Calculated properties

According to PBEsol, Hf4CO (space group No. 10) has an average Hf-site bond length (3 nearest neighbors) of 2.272 Å.